[r2SCAN] tetragonal Mn₄Fe₃ZnC₂ [P4/mmm]: enthalpy of formation = 0.03 eV/atom